DFT results

Formula  Space group  Method  Result
Rb4HgP2S8  No. 2  r2SCAN+rVV10  effective hole mass 20° away from the [110] direction 0.91 m0; effective hole mass 22° away from the [1−10] direction 1.3 m0; hole effective mass perpendicular to the ab plane 18 m0
KLiPuBr6  No. 163  r2SCAN+rVV10  in-plane (ab) hole effective mass 2.8 m0; hole effective mass along c 15 m0